First-principles data

compound	space group	case	method	remark	result
Pb single atom + V_Se(top) in free-standing 1H-WSe2 monolayer	-	-	rev-vdW-DF2 on r²SCAN+rVV10 geometries	the same calculation in r2SCAN+rVV10 missed its lab check	−ΔE_ads at the most stable site, relative to the free atom 2.91 eV; energy at the top of the pass-through barrier, relative to the atom far from the sheet 4.07 eV; lowest-energy-site energy with respect to an adatom on the pristine monolayer -1.97 eV; energy change from an adatom on the pristine sheet to the transition state for crossing the sheet 5.01 eV
cubic Cu	Fm-3m	Al-P pair (Al on Cu's site and P on Cu's site), cell with 108 lattice sites, actual separation 3.65 Å, nominal site separation 3.57 Å, 4 mutual host neighbours	RPBE on rescaled r²SCAN geometries	the same calculation in r2SCAN missed its lab check on indium's pairs in Cu and Ag; may not be converged with the k-mesh	Eb (positive if bound) -0.004 eV
cubic Ag	Fm-3m	Ga-In pair (Ga on Ag's site and In on Ag's site), cell with 108 lattice sites, actual separation 3.06 Å, nominal site separation 2.90 Å, 4 mutual host neighbours	RPBE on rescaled r²SCAN geometries	the same calculation in r2SCAN missed its lab check on indium's pairs in Cu and Ag	Eb (positive if bound) -0.031 eV
isolated cobalt atom on a free-standing hexagonal BN monolayer with a quadruple vacancy, formed by removing one N atom and the three atoms bonded to it	-	-	HSE06+rVV10 on r²SCAN+rVV10 geometries	the same calculation in r2SCAN+rVV10 missed its lab check	−ΔE_ads at the most stable site, relative to the free atom 6.82 eV; lowest-energy-site energy with respect to an adatom on the pristine monolayer -6.56 eV
Zr adatom on freestanding O-doped divacancy graphene with 4 O atoms substituted at the vacancy edge	-	-	r²SCAN+rVV10	this method missed its lab check; a lower state that displaces an atom of the sheet isn't counted	−ΔE_ads at the most stable site, relative to the free atom 5.55 eV; energy at the most stable site relative to bulk Zr 0.41 eV; lowest-energy-site energy with respect to an adatom on the pristine monolayer -3.68 eV
cubic Rh	Fm-3m	Al-O pair (Al on Rh's site and interstitial O), periodic simulation cell of 108 sites	DFT (r2SCAN)	not checked against measurements; the interaction reaches far, so further shells and periodic images may matter	binding energy of the lowest-energy configuration found (positive = attractive) 0.856 eV
single Pd atom on freestanding 1H-phase MoS2 monolayer with both S atoms removed from each of two neighbouring columns	-	-	HSE06+rVV10 on r²SCAN+rVV10 geometries	the same calculation in r2SCAN+rVV10 missed its lab check	−ΔE_ads at the most stable site, relative to the free atom 4.00 eV; energy at the top of the pass-through barrier, relative to the atom far from the sheet -1.49 eV; lowest-energy-site energy with respect to an adatom on the pristine monolayer -1.84 eV; energy change from an adatom on the pristine sheet to the transition state for crossing the sheet 0.67 eV
isolated rhenium atom on a free-standing hexagonal BN monolayer with a quadruple vacancy, formed by removing one N atom and the three atoms bonded to it	-	-	rev-vdW-DF2 on r²SCAN+rVV10 geometries	the same calculation in r2SCAN+rVV10 missed its lab check; a second code binds it more weakly	−ΔE_ads at the most stable site, relative to the free atom 9.38 eV
one W atom on free-standing single-layer trigonal-prismatic (1H) MoS2 with one top-face S vacancy, at 2% biaxial tensile strain	-	-	RPBE on r²SCAN+rVV10 geometries	the same calculation in r2SCAN+rVV10 missed its lab check	−ΔE_ads at the most stable site, relative to the free atom 4.21 eV; energy at the top of the pass-through barrier, relative to the atom far from the sheet -1.73 eV; lowest-energy-site energy with respect to an adatom on the pristine monolayer -0.75 eV; energy change from an adatom on the pristine sheet to the transition state for crossing the sheet 1.73 eV
lone Ru adatom on suspended monolayer graphene with a Stone-Wales defect	-	-	r²SCAN+rVV10	this method missed its lab check	−ΔE_ads at the most stable site, relative to the free atom 2.38 eV; energy at the top of the pass-through barrier, relative to the atom far from the sheet 0.56 eV; energy at the most stable site relative to bulk Ru 4.29 eV; ΔETS for passing through the sheet (ref. bulk Ru) 7.23 eV; lowest-energy-site energy with respect to an adatom on the pristine monolayer -0.94 eV; energy change from an adatom on the pristine sheet to the transition state for crossing the sheet 2.00 eV
one Ti atom on free-standing monolayer 1H-MoSe2 with two Se vacancies, one in each face and as close as they can be	-	-	rev-vdW-DF2 on r²SCAN+rVV10 geometries	the same calculation in r2SCAN+rVV10 missed its lab check	−ΔE_ads at the most stable site, relative to the free atom 5.13 eV; energy at the top of the pass-through barrier, relative to the atom far from the sheet -2.96 eV; lowest-energy-site energy with respect to an adatom on the pristine monolayer -2.96 eV; energy change from an adatom on the pristine sheet to the transition state for crossing the sheet -0.79 eV
individual Co atom on a free-standing 1H-WS2 membrane with a single-atom W vacancy	-	-	RPBE on r²SCAN+rVV10 geometries	the same calculation in r2SCAN+rVV10 missed its lab check	−ΔE_ads at the most stable site, relative to the free atom 6.90 eV; lowest-energy-site energy with respect to an adatom on the pristine monolayer -5.20 eV
one F atom on free-standing graphene with a six-atom hole (one ring) whose 6 rim atoms each carry one H	-	-	HSE06-D3(BJ) on r²SCAN+rVV10 geometries	barely checked against measurements	energy required to remove the atom from its most stable site to the free-atom state 2.46 eV; energy relative to ½ F2 (at its deepest site) -1.71 eV
one Ga atom on a free-standing 1H-WS2 sheet with a WS3 vacancy complex cut from the top side, three S neighbours of the missing W being absent	-	-	RPBE on r²SCAN+rVV10 geometries	the same calculation in r2SCAN+rVV10 missed its lab check	−ΔE_ads at the most stable site, relative to the free atom 2.14 eV; energy at the top of the pass-through barrier, relative to the atom far from the sheet -1.29 eV; lowest-energy-site energy with respect to an adatom on the pristine monolayer -1.84 eV; energy change from an adatom on the pristine sheet to the transition state for crossing the sheet -0.99 eV
one platinum atom on a suspended hexagonal BN single layer with one boron monovacancy	-	-	HSE06+rVV10 on r²SCAN+rVV10 geometries	the same calculation in r2SCAN+rVV10 missed its lab check	−ΔE_ads at the most stable site, relative to the free atom 7.08 eV; energy at the top of the pass-through barrier, relative to the atom far from the sheet -5.70 eV; lowest-energy-site energy with respect to an adatom on the pristine monolayer -5.53 eV; energy change from an adatom on the pristine sheet to the transition state for crossing the sheet -4.15 eV
one calcium atom on an unsupported, defect-free monolayer of 1T-PtSe2	-	-	r²SCAN+rVV10	this method missed its lab check	−ΔE_ads at the most stable site, relative to the free atom 2.90 eV; energy at the most stable site relative to bulk Ca -0.66 eV
one vanadium atom on an unsupported 1T-phase PtSe2 monolayer with one selenium vacancy on the upper side	-	-	r²SCAN+rVV10	this method missed its lab check; a lower state that displaces an atom of the sheet isn't counted	−ΔE_ads at the most stable site, relative to the free atom 5.09 eV; energy at the most stable site relative to bulk V -0.18 eV; lowest-energy-site energy with respect to an adatom on the pristine monolayer -2.15 eV
one Ni atom on free-standing single-layer trigonal-prismatic (1H) MoS2 with one top-face S vacancy, at 2% biaxial tensile strain	-	-	rev-vdW-DF2 on r²SCAN+rVV10 geometries	the same calculation in r2SCAN+rVV10 missed its lab check	−ΔE_ads at the most stable site, relative to the free atom 4.52 eV; energy at the top of the pass-through barrier, relative to the atom far from the sheet -1.32 eV; lowest-energy-site energy with respect to an adatom on the pristine monolayer -1.02 eV; energy change from an adatom on the pristine sheet to the transition state for crossing the sheet 2.18 eV
Bi single atom + V_Se(top) in free-standing 1H-WSe2 monolayer	-	-	r²SCAN+rVV10	this method missed its lab check	−ΔE_ads at the most stable site, relative to the free atom 2.84 eV; energy at the top of the pass-through barrier, relative to the atom far from the sheet 4.84 eV; energy at the most stable site relative to bulk Bi -0.30 eV; ΔETS for passing through the sheet (ref. bulk Bi) 7.39 eV; lowest-energy-site energy with respect to an adatom on the pristine monolayer -2.55 eV; energy change from an adatom on the pristine sheet to the transition state for crossing the sheet 5.13 eV
cubic Mo	Im-3m	Ti-H pair (Ti on Mo's site and interstitial H), 108-site supercell, pair separation 1.83 Å, 2 common host neighbors, H coordinated by 3 Mo	RPBE on rescaled r²SCAN geometries	not checked against measurements	Eb (positive if bound) 0.212 eV
one Cr atom on free-standing monolayer 1H-MoS2 with O in place of one S of the upper face	-	-	RPBE on r²SCAN+rVV10 geometries	the same calculation in r2SCAN+rVV10 missed its lab check	−ΔE_ads at the most stable site, relative to the free atom 0.93 eV; lowest-energy-site energy with respect to an adatom on the pristine monolayer -0.09 eV
one Ir atom on free-standing monolayer h-BN with a four-atom hole (one B and its three neighbours)	-	-	RPBE on r²SCAN+rVV10 geometries	the same calculation in r2SCAN+rVV10 missed its lab check	−ΔE_ads at the most stable site, relative to the free atom 4.73 eV; energy at the top of the pass-through barrier, relative to the atom far from the sheet -4.68 eV; lowest-energy-site energy with respect to an adatom on the pristine monolayer -4.50 eV; energy change from an adatom on the pristine sheet to the transition state for crossing the sheet -4.45 eV
one cesium atom on an unsupported, defect-free hexagonal bilayer of SiO2	-	-	HSE06+rVV10 on r²SCAN+rVV10 geometries	the same calculation in r2SCAN+rVV10 missed its lab check	−ΔE_ads at the most stable site, relative to the free atom 0.60 eV; energy at the top of the pass-through barrier, relative to the atom far from the sheet 2.23 eV
isolated Ru atom on defective free-standing ML 1T-HfSe2 (one V_Se, upper Se sublayer)	-	-	r²SCAN+rVV10	this method missed its lab check; may not be converged	−ΔE_ads at the most stable site, relative to the free atom 5.42 eV; energy at the top of the pass-through barrier, relative to the atom far from the sheet -4.24 eV; energy at the most stable site relative to bulk Ru 1.25 eV; ΔETS for passing through the sheet (ref. bulk Ru) 2.43 eV; lowest-energy-site energy with respect to an adatom on the pristine monolayer -1.09 eV; energy change from an adatom on the pristine sheet to the transition state for crossing the sheet 0.09 eV
single Sb atom on suspended single-layer InSe with one V_Se in the top face	-	-	r²SCAN+rVV10	this method missed its lab check; may not be converged	−ΔE_ads at the most stable site, relative to the free atom 3.01 eV; energy at the top of the pass-through barrier, relative to the atom far from the sheet 0.23 eV; energy at the most stable site relative to bulk Sb -0.22 eV; ΔETS for passing through the sheet (ref. bulk Sb) 3.02 eV; lowest-energy-site energy with respect to an adatom on the pristine monolayer -2.78 eV; energy change from an adatom on the pristine sheet to the transition state for crossing the sheet 0.47 eV
isolated V atom on unsupported graphene with a divacancy whose rim has 4 C sites occupied by N	-	-	rev-vdW-DF2 on r²SCAN+rVV10 geometries	the same calculation in r2SCAN+rVV10 missed its lab check	−ΔE_ads at the most stable site, relative to the free atom 7.90 eV; energy at the top of the pass-through barrier, relative to the atom far from the sheet -7.71 eV; lowest-energy-site energy with respect to an adatom on the pristine monolayer -6.63 eV; energy change from an adatom on the pristine sheet to the transition state for crossing the sheet -6.44 eV
single Co atom on freestanding graphene with a double vacancy	-	-	rev-vdW-DF2 on r²SCAN+rVV10 geometries	the same calculation in r2SCAN+rVV10 missed its lab check	−ΔE_ads at the most stable site, relative to the free atom 5.47 eV; energy at the top of the pass-through barrier, relative to the atom far from the sheet -5.91 eV; lowest-energy-site energy with respect to an adatom on the pristine monolayer -4.69 eV; energy change from an adatom on the pristine sheet to the transition state for crossing the sheet -5.13 eV
hexagonal Ru	P6_3/mmc	H-H pair (interstitial H), pair at 4.70 Å in a cell of 96 lattice sites, no bridging host atoms, 6 Ru in the first shell of each H	DFT (r2SCAN)	not checked against measurements	Eb (positive if bound) -0.005 eV
cubic Ir	Fm-3m	N-N pair (interstitial N), pair at 3.26 Å in a cell of 108 lattice sites, no bridging host atoms, 4 Ir in the first shell of each N	DFT (r2SCAN)	not checked against measurements; the interaction reaches far, so further shells and periodic images may matter	Eb (positive if bound) 0.323 eV
single Cd atom on freestanding graphene with a double vacancy	-	-	r²SCAN+rVV10	this method missed its lab check	−ΔE_ads at the most stable site, relative to the free atom 1.40 eV; energy at the top of the pass-through barrier, relative to the atom far from the sheet 0.64 eV; energy at the most stable site relative to bulk Cd -0.08 eV; ΔETS for passing through the sheet (ref. bulk Cd) 1.97 eV; lowest-energy-site energy with respect to an adatom on the pristine monolayer -1.23 eV; energy change from an adatom on the pristine sheet to the transition state for crossing the sheet 0.81 eV
single K atom on freestanding 1H-phase MoS2 monolayer with both S atoms removed from each of two neighbouring columns	-	-	r²SCAN+rVV10	this method missed its lab check	−ΔE_ads at the most stable site, relative to the free atom 3.28 eV; energy at the top of the pass-through barrier, relative to the atom far from the sheet 1.87 eV; energy at the most stable site relative to bulk K -2.36 eV; ΔETS for passing through the sheet (ref. bulk K) 2.79 eV; lowest-energy-site energy with respect to an adatom on the pristine monolayer -1.34 eV; energy change from an adatom on the pristine sheet to the transition state for crossing the sheet 3.81 eV
orthorhombic NiSi	Pnma	Pt-Pt pair (Pt on Ni's site), MnP prototype, 96-site cell, d_pair = 3.88 Å, d_sites = 3.85 Å, 2 host atoms neighboring both defects	PBEsol on rescaled r²SCAN geometries	not checked against measurements	Eb (positive if bound) -0.018 eV